crystal	system	functional	remark	result
CH₃CCH* dissociation to CH₂CCH* + H* over the Ru/Si-terminated CsCl-type RuSi(110) slab	-	r²SCAN+rVV10//rev-vdW-DF2	not checked against measurements	reaction energy (each species adsorbed separately) 0.40 eV
the reaction Rh(acac)(cod)* → Rh(cod)* + acac* on Rh(211)	acac: acetylacetonate, cod: 1,5-cyclooctadiene	optB88-vdW//rev-vdW-DF2	this method puts whole depositions too far uphill	reaction energy (each species adsorbed separately) -1.24 eV
loss of one H atom from adsorbed BH₃ to the Mo(110) surface, leaving BH₂* and H*, at a fluorine precoverage of 7.1 atoms per nm²	surface cell area 1.12 nm²	r²SCAN+rVV10//rev-vdW-DF2	not checked against measurements; the layer rearranges into a higher form than its reference, and a lower one may exist	reaction energy (each species adsorbed separately) -0.35 eV
amorphous SiO2 with 4.1 Si-CH3 per nm²	reaction HfCp(NMe2)3 → Hf(C5H5)(NMe2)2* + NMe2* (opening one of the surface's Si-O bonds; HfCp(NMe2)3 = (cyclopentadienyl)tris(dimethylamido)hafnium), 1.45 nm² cell	optB88-vdW//r²SCAN+rVV10	not checked against measurements; may include the release of crowding strain; one patch of a glass that a learned potential made; the slab may have a lower form	reaction energy (from the separated reactants to the adsorbed products) -0.68 eV
the reaction Ir(CO)* → Ir* + CO* on Ir(211)	-	rev-vdW-DF2	this method puts whole depositions too far uphill	reaction energy (each species adsorbed separately) -0.03 eV
*CH₃CH₂CH₂CH₃ → *CH₃CH₂CH₂CH₂ + *H on t-WSi₂(112) (tetragonal phase, Si-terminated)	-	RPBE//rev-vdW-DF2	not checked against measurements	reaction energy (each species adsorbed separately) -0.68 eV
the reaction cyclo[C(CH2CH3)(SiCl2)CHCHCHCH]* → cyclo[C(CH2CH3)(SiCl)CHCHCHCH]* + Cl* on Si-terminated NiSi2(111)	-	optB88-vdW//rev-vdW-DF2	not checked against measurements	reaction energy (each species adsorbed separately) -0.25 eV
HCOOH* → HCOO* + H* on EtCp-precovered Ru(0001) (1.3 EtCp/nm²)	surface cell area 1.59 nm²	optB88-vdW//rev-vdW-DF2	not checked against measurements	reaction energy (each species adsorbed separately) -1.18 eV
a-Si₂N₂O with NH₂, OH and NH surface densities of 1.7, 3.4 and 3.4 nm⁻²	reaction N-H* + Si2H6 → N-SiH2(SiH3)* + H2, 1.18 nm² supercell	ωB97M-V//r²SCAN+rVV10 with a CCSD(T) cluster correction	not checked against measurements; its edge-sharing tetrahedra may be unusually reactive; one patch of a glass that a learned potential made; the slab has a lower form	reaction energy (from the separated reactants to the adsorbed products) -0.47 eV; reaction energy (from the separated reactants to the separated products) -0.48 eV
reaction TiCpCl* → TiCl* + (Cp)* on N/Ti-terminated TiN(100)	-	r²SCAN+rVV10//rev-vdW-DF2	this method puts whole depositions too far uphill	reaction energy (each species adsorbed separately) 1.87 eV
splitting of chemisorbed SiBr₃I into adsorbed SiBr₃ and an iodine adatom on Si-terminated NbSi₂(10-12)	-	optB88-vdW//rev-vdW-DF2	not checked against measurements	reaction energy (each species adsorbed separately) -1.49 eV
step c-[CH₂CH₂CH₂CHCH](ad) → c-[CH₂CH₂CHCHCH](ad) + H(ad) on the Si-terminated (112) facet of tetragonal-phase MoSi₂	-	optB88-vdW//rev-vdW-DF2	not checked against measurements; the surface itself rearranges	reaction energy (each species adsorbed separately) -0.10 eV
scission of surface-bound Al(C₂H₅)₂ into surface-bound Al(C₂H₅) and C₂H₅ on the Al/Rh termination of RhAl(110)	-	optB88-vdW//rev-vdW-DF2	this method puts whole depositions too far uphill	reaction energy (each species adsorbed separately) -0.22 eV
clean tungsten (110) surface	reaction HfCl4 → HfCl3* + Cl* at a full inhibitor layer of ethanethiol (bound by EtSH → C2H5S* + ½ H2; 6.1 per nm²), 1.48 nm² supercell	r²SCAN+rVV10	not checked against measurements; a product has no bond to the surface, and might desorb; other bonds change too; the inhibitors move aside, over an unknown barrier	reaction energy (from the separated reactants to the adsorbed products) -1.17 eV
dissociation of adsorbed CH₂CCHC into adsorbed CH₂CCC and H on the Ni/Si-terminated NiSi(111) surface	-	r²SCAN+rVV10//rev-vdW-DF2	not checked against measurements	reaction energy (each species adsorbed separately) -0.38 eV
amorphous Al₂O₃ film surface with an areal OH density of 7.2/nm²	reaction O-[C4H12NSi]* + MoCl5 → O-MoCl4* + [C4H12NSi]Cl at a full inhibitor layer of bis(dimethylamino)dimethylsilane (bound by SiMe2(NMe2)2 + H* → SiC4H12N* + C2H7N; 1.8 per nm²), less one molecule per cell,, 1.11 nm² supercell	r²SCAN+rVV10	not checked against measurements; one patch of a glass that a learned potential made; other bonds change too; the slab has a lower form	reaction energy (from the separated reactants to the adsorbed products) -1.14 eV; reaction energy (from the separated reactants to the separated products) -0.71 eV
amorphous Si₃N₄ with 4.3×10¹⁴ cm⁻² NH₂ and 4.3×10¹⁴ cm⁻² NH	reaction Zr(NMe2)4 → ZrC8H24N4* (in which the surface's N-Si bond parts; Zr(NMe2)4 = tetrakis(dimethylamido)zirconium), 1.16 nm² supercell	rev-vdW-DF2//r²SCAN+rVV10	not checked against measurements; its edge-sharing tetrahedra may be unusually reactive; one patch of a glass that a learned potential made; other bonds change too; the slab has a lower form	reaction energy (from the separated reactants to the adsorbed products, with the surface annealed) -1.78 eV
dissociation of adsorbed CH₄ into adsorbed CH₃ and H on the Co/Si-terminated CoSi₂(110) surface	-	RPBE//rev-vdW-DF2	not checked against measurements	reaction energy (each species adsorbed separately) 0.35 eV
splitting of surface-bound PF into adsorbed fluorine and phosphorus atoms on Al/Co-terminated CoAl(110)	-	r²SCAN+rVV10//rev-vdW-DF2	not checked against measurements; the slab's lower magnetic state isn't used	reaction energy (each species adsorbed separately) -0.43 eV
clean GaAs(110)	reaction Bi (adatom) + As (top layer) → Bi (top layer) + As (adatom) (an adatom's exchange into the top layer), 1.35 nm² cell	rev-vdW-DF2//r²SCAN+rVV10	not checked against measurements	reaction energy 0.77 eV